DFT results

Crystal	Space group	System	Functional	Remark	Result
LaPtBN	P4/nmm	(100) surface, 3.8 Å film	DFT-r2SCAN	-	mean nearest-neighbour distance 1.856 angstrom; geometric slab thickness excluding atomic radii 1.851 angstrom; minimum atomic pair distance r_min 1.443 angstrom
orthorhombic BaPtSn₃	Fmm2, orthorhombic	-	SCAN	-	DOS near EF (about ±0.4 eV) 0.359 states/eV per atom
trigonal BaCu₂Se₂	P3̄m1, trigonal	(112̄0)-oriented surface, slab thickness = 10.4 Å	r2SCAN+D4	-	EA 2.3 eV
tetragonal La₂Pt₃NiGa₄	P4̄m2, tetragonal	neutral nickel-on-platinum antisite (4-fold site), pure-element reservoirs, 30-atom supercell	DFT-HSE06	doubtful: it includes the strain energy of another functional's geometry	defect formation energy 1.2 eV
orthorhombic Sr₂Bi₃	Pnna, orthorhombic	(001)-oriented surface, slab thickness = 9.9 Å	DFT-r2SCAN	-	electron work function 3.2 eV
rhombohedral Hf₂Mo₃Cr	R3̄m, rhombohedral	neutral molybdenum-site vacancy, pure-element reservoirs, 24-atom supercell	MACE-MPA-0 (machine-learned potential)	-	defect formation energy 2.6 eV
BaAu2SnSb	I-4m2	(100) surface, 9.4 Å film	DFT-r2SCAN	-	DOS near EF (about ±0.2 eV) 0.454 states/eV per atom
monoclinic Hf₃TiS₂Se₆	C2, monoclinic	nanosheet, 1-layer slab	HSEsol	-	ionization energy 6.1 eV
monoclinic Cd₃Hg₂Te₅	Cm, monoclinic	arsenic replacing tellurium (site 2 of 5), 1 out of 15	PET-OMat-S (machine-learned potential)	-	substitution energy E_sub 1.0 eV
triclinic Na₄Li₄HfSnO₈	P1̄, triclinic	-	LDA (VWN)	-	calculated energy band gap 2.5 eV
triclinic Y₂C₃N₆	P1̄, triclinic	iridium replacing yttrium, 1 out of 6	DFT-r2SCAN	doubtful: the result may have an error that comes from the set-up or the analysis	average distance from the dopant site to its 7 nearest neighbors 2.240 angstrom
monoclinic Fe₃Ni₈	C2/m, monoclinic	(110)-oriented surface, slab thickness = 9.5 Å	EAM (force field)	-	surface energy per unit area 2.1 J m-2